Crystal	Symmetry	System	Functional	Remark	Result
magnesium oxide (MgO)	-	Sn at the Mg position, charge 0, atom: Mg with 6 O at 1.97 to 2.12 Å, 4.3 Å from the defect	HSE06 ΔSCF on r2SCAN geometries	such values missed their lab check, which had only other elements; the frozen core may make Mg's shifts 10 to 20% too large	Mg 2p binding energy shift with respect to the pristine bulk -0.35 eV
zinc oxide (ZnO)	-	complex formed by In at the Zn position and Mg at the Zn position, charge +1, atom: Mg with 4 O at 1.94 to 1.99 Å, part of the defect	HSE06 ΔSCF on r2SCAN geometries	such values missed their lab check, which had only other elements; the frozen core may make Mg's shifts 10 to 20% too large	Mg 2p core-level binding energy shift relative to substitutional Mg on the Zn site in charge state 0 0.53 eV
IGZO (InGaZnO4)	P2/m	complex formed by Mg at the Zn position and the F interstitial, Ga and Zn ordered in rows, charge -1, atom: Mg with 1 F at 1.91 Å and 5 O at 2.01 to 2.21 Å, part of the defect	HSE06 ΔSCF on r2SCAN geometries	such values missed their lab check, which had only other elements; the frozen core may make Mg's shifts 10 to 20% too large	Mg 2p core-level binding energy shift relative to substitutional Mg on the Zn site in charge state 0 -0.41 eV